When the metal-to-metal interface of fcc Cu(111) with an interfacial N dose of 12 × 10¹⁴ at/cm² (listed from the bottom up, close-packed rows parallel, the two leads twinned) is calculated with r²SCAN (remark: an idealized interface; a lower structure may exist), the Q_Bader/A of the N is -16.0 e/nm². When the bcc W(001)/W(001) interface with 8.3 × 10¹⁴ N atoms/cm² between the two sides (listed from the bottom up, close-packed rows parallel) is calculated with r²SCAN (remark: an idealized interface), the Q_Bader/A of the N is -12.5 e/nm². When the CsCl-type NiAl(110)/12.1 N atoms per nm²/CsCl-type NiAl(110) junction (listed from the bottom up, close-packed rows parallel) is calculated with r²SCAN (remark: an idealized interface; a lower structure may exist), the Q_Bader/A of the N is -29.5 e/nm². When the bcc Mo(110)/fcc Cu(111) interface with 7.8 N atoms/nm² (listed from the bottom up, matched at 11:14 surface cells, strained by up to 1.7%, each crystal's close-packed rows turned from the last one's by 4°) is calculated with r²SCAN (remark: an idealized interface), the Q_Bader/A of the N is -11.3 e/nm². When the bcc Mo(110)/Mo(110) interface with 7.1 × 10¹⁴ N atoms/cm² between the two sides (listed from the bottom up, close-packed rows parallel) is calculated with r²SCAN (remark: an idealized interface), the Q_Bader/A of the N is -10.8 e/nm². We ran r²SCAN on the TiSi₂(001)/N/TiSi₂(001) sandwich structure (C54 TiSi₂, 3.4 N atoms per nm²) (listed from the bottom up, close-packed rows parallel, with a the shortest axis and c the longest) (remark: an idealized interface) and found that its Q_Bader/A of the N is -7.5 e/nm². When the hcp Ru(0001) / 7.2 N atoms per nm² / CsCl-type RuAl(110) junction (listed from the bottom up, matched at 15:8 surface cells, strained by up to 2%, close-packed rows parallel) is calculated with r²SCAN (remark: an idealized interface; a lower structure may exist), the Q_Bader/A of the N is -9.8 e/nm². When the bcc Mo(110) / 7.5 N atoms per nm² / CsCl-type NiAl(110) junction (listed from the bottom up, matched at 9:6 surface cells, strained by up to 2.5%, each crystal's close-packed rows turned from the last one's by 16°) is calculated with r²SCAN (remark: an idealized interface; a lower structure may exist), the Q_Bader/A of the N is -11.4 e/nm². When the CsCl-type IrAl(110)/7.9 N atoms per nm²/CsCl-type IrAl(110) junction (listed from the bottom up, close-packed rows parallel) is calculated with r²SCAN (remark: an idealized interface; a lower structure may exist), the Q_Bader/A of the N is -16.4 e/nm². When the CsCl-type RhAl(110)/8 N atoms per nm²/CsCl-type RhAl(110) junction (listed from the bottom up, close-packed rows parallel) is calculated with r²SCAN (remark: an idealized interface), the Q_Bader/A of the N is -15.9 e/nm².